## InGa5P3Sb3 (P3m1, no. 156), -3% biaxial strain in (11-20), no Poisson relaxation
r2SCAN results
minimum optical phonon frequency ω_min at the Γ point (imaginary modes negative): 23.02 cm^-1